Simulation summary

Within GGA-PBEsol, Ta3CuZn2 (P4/mmm) is found to have a mean atomic volume of 15.1 A^3/atom. Sn3S2Se (Immm) was studied in HSE, where its computed energy gap equals 0.00 eV. Within HSE, AgMg3Zn2 (Amm2) is found to have a lowest optical-branch frequency at the BZ center (negative for an imaginary mode) of 75.78 cm^-1. Ga3AlP2As2 (P3m1) (under an applied pressure of 4 GPa) was studied in GFN1-xTB (tight binding), where its lowest optical-branch frequency at the BZ center (negative for an imaginary mode) equals 41.44 cm^-1. GaAl3N2P2 (Cmm2) was studied in GGA-PBEsol, where its N(E) within ~0.2 eV of E_F equals 0.136 states/eV per atom, its Voigt–Reuss–Hill shear modulus equals 61.24 GPa, its aggregate Young's modulus Y (VRH) equals 157.4 GPa, its Poisson's ratio from the Hill-averaged bulk and shear moduli equals 0.285, its Vickers hardness predicted by an empirical model equals 9.247 GPa and its longitudinal wave velocity of the polycrystalline aggregate equals 7.800 km s⁻¹. Within r²SCAN, V2Al3Zn3 (C222) (remark: doubtful) is found to have a Voigt–Reuss–Hill shear modulus of 72.68 GPa, an aggregate Young's modulus Y (VRH) of 180.8 GPa, a highest zone-center phonon frequency of the computed cell of 356.5 cm^-1, a Poisson's ratio from the Hill-averaged bulk and shear moduli of 0.244, a longitudinal wave velocity of the polycrystalline aggregate of 6.273 km s⁻¹ and a transverse sound velocity v_t of the polycrystalline aggregate of 3.650 km s⁻¹. Within optPBE-vdW, BiAg2AsO6 (C2) (remark: without LO-TO splitting) is found to have a highest phonon wavenumber at q = 0 (without LO–TO splitting) of 578 cm^-1. Within r²SCAN, ZrGd3O (P-4m2) (under uniaxial strain of -4.5% in the [001] direction, other dimensions fixed) is found to have a magnetic moment per atom of 0.00 μB/atom. CdI2-type VI2 (P-3m1) (uniaxial [1-100] strain of +3%) was studied in LDA, where its mean atomic volume equals 29.6 A^3/atom. Ca2ZrSnN4 (P2/m) (at 4 GPa) was studied in LDA, where its mean atomic volume equals 12.4 A^3/atom. Sn2Ag (Fm-3m) (under biaxial strain of -1.6% in the (111) plane) was studied in GGA-PBEsol (remark: without LO-TO splitting), where its highest phonon wavenumber at q = 0 (without LO–TO splitting) equals 120 cm^-1. Within HSE, ScKTeSe (P1) is found to have a mean atomic volume of 29.4 A^3/atom.